DFT results

PBEsol gives AlPO₄ (Cmmm) a heat of formation of -2.5 eV/atom. Measurements on AlPO4 (phase not stated) find a formation enthalpy of -1733.8 kJ/mol (single crystal, 298 K).
HSE06 predicts that Ti₂CuC (P6₃/mmc) (remark: doubtful: it includes the strain energy of another functional's geometry) has a heat of formation of -0.5 eV/atom.
optB86b-vdW predicts that In₇P₂As₃Sb₂ (R3m) (remark: doubtful: it includes the strain energy of another functional's geometry) has a heat of formation of -0.1 eV/atom.
PBEsol gives chalcopyrite CuAlTe₂ a heat of formation of -0.3 eV/atom.
AM05 gives WV4C5 (P-6m2) (remark: doubtful: it includes the strain energy of another functional's geometry) a heat of formation of -0.2 eV/atom.
PET-OMAD-S (machine-learned potential) predicts that Li₂GeSSe₂ (Cmc2₁) has a heat of formation of -0.8 eV/atom.
PBEsol gives Sc6Ga2O (Fm-3m) a heat of formation of -1.0 eV/atom.
r²SCAN+SOC gives CaAu₂Se₂ (P-3m1) a heat of formation of -0.7 eV/atom.